Calculated properties

Q: What does GGA-PBEsol give for Cs4AuCuAs2 (space group C2/m) (remark: doubtful)?
A: The mean electronic relative permittivity is 7.566 and the long-wavelength refractive index (mean over directions) is 2.751.

Task: estimate the AK13 result for Fr2TlInCl6 (space group Fm-3m, cubic).
Answer: mean electronic relative permittivity 2.739, long-wavelength refractive index (mean over directions) 1.655 and birefringence (extraordinary less ordinary index) 0.000

Task: estimate the r²SCAN result for K4SeTe (space group R-3m).
Answer: mean electronic relative permittivity 3.168, long-wavelength refractive index (mean over directions) 1.780 and birefringence (extraordinary less ordinary index) 0.000

Task: estimate the GGA-PBEsol result for RbKAuAs (space group P2_1/m, monoclinic) (remark: doubtful).
Answer: mean electronic relative permittivity 7.308 and long-wavelength refractive index (mean over directions) 2.703

Q: What does r2SCAN+D3(BJ)-ATM give for BaAlGaSiSe6 (space group P1, triclinic)?
A: The mean electronic relative permittivity is 5.744 and the long-wavelength refractive index (mean over directions) is 2.397.

Task: estimate the r2SCAN+D3(BJ) result for Ba2GaSbO6 (space group Fm-3m, cubic) (remark: doubtful).
Answer: mean electronic relative permittivity 4.510 and long-wavelength refractive index (mean over directions) 2.124

Task: estimate the r²SCAN result for AlGaO2 (space group Cc, monoclinic).
Answer: mean electronic relative permittivity 3.808 and long-wavelength refractive index (mean over directions) 1.951

Task: estimate the GGA-PBEsol result for ZnScInSSe3 (space group P1, triclinic).
Answer: mean electronic relative permittivity 7.014 and long-wavelength refractive index (mean over directions) 2.648

Q: What does GGA-PBEsol give for Bi2S2Se (space group Immm, orthorhombic) (remark: doubtful)?
A: The mean electronic relative permittivity is 17.29 and the long-wavelength refractive index (mean over directions) is 4.159.

Task: estimate the GGA-PBEsol result for Sr2CdO3 (space group I4/mmm, tetragonal) (P = 4 GPa).
Answer: mean electronic relative permittivity 4.770 and long-wavelength refractive index (mean over directions) 2.184

Task: estimate the GGA-PBEsol result for ScMoN3 (space group Pmc2_1, orthorhombic) (remark: doubtful).
Answer: mean electronic relative permittivity 11.77 and long-wavelength refractive index (mean over directions) 3.431

Q: What does r2SCAN+D4 give for CuAgB2S2Se2 (space group C2, monoclinic)?
A: The mean electronic relative permittivity is 8.086 and the long-wavelength refractive index (mean over directions) is 2.844.